Formula, Symmetry, Case, Functional, Lowest zone-center optical phonon frequency (negative if imaginary) [cm-1]
orthorhombic Ga4InAlCu2La2, Pmm2, -, MACE-MPA-0 (machine-learned potential), 62.61
cubic CdCu4Sc, F-43m, -, DFT-HSE06, 103.8
trigonal Ni2RuCo7, P3m1, -, SevenNet-l3i5 (machine-learned potential), 42.84
La3Al4Ge2, C2/m, -, DFT-HSE06, 75.70
cubic SnCuAu2, Fm-3m, at 2 GPa, DFT-PBEsol, 84.08
InWN3, Pmc21, -, PET-MAD-S 1.6 (machine-learned potential), 50.37
CrCo2, Cmcm, -, DFT-HSE06, 146.0
tetragonal Mn2LaBaS5, P4/mmm, -, DFT-PBEsol, 46.01
Y2Cu4Pb5, I4/mmm, -, DFT-PBEsol, -37.99
Mn3Cu2Ag3, Immm, -, PET-OMat-S (machine-learned potential), 79.27
SrYCuS2Se, Cmcm, -, PET-OMat-S (machine-learned potential), 32.35
tetragonal LaSrN, P4/nmm, -, optB88-vdW, 49.23